Computed values

AsBi2Pd3 [Cmc21]
functional: r2SCAN meta-GGA
small-sphere absorption in water over the 400–700 nm range: 15 μm²/μm³
small-sphere absorption in water over the 700–1350 nm range: 3.5 μm²/μm³

Ca2Ga2Sn [Cmmm]
functional: r2SCAN meta-GGA
elastic stiffness C11: 103 GPa
elastic stiffness C12: 35.1 GPa
elastic stiffness C13: 36.4 GPa
elastic stiffness C22: 73.0 GPa
elastic stiffness C23: 25.9 GPa
elastic stiffness C33: 51.3 GPa